Simulation summary

formula	system	theory	remark	log10 kr (s⁻¹, ZPE-corrected, T = 125 °C)	log10 kr (s⁻¹, ZPE-corrected, T = 400 °C)
intact Si-O bond near the interface of m-HfO2(001) on amorphous SiO2	0.6 Å into the amorphous SiO2 from interface 1, total charge 0, reaction: Si-O + HF → Si-F + H-O	RPBE + transition-state theory with a kT/h prefactor	one path at one site in one model; the bonds that change differ from those named; an end point may not be fully relaxed; the path dips below its end; not checked against measurements	-0.3	5.3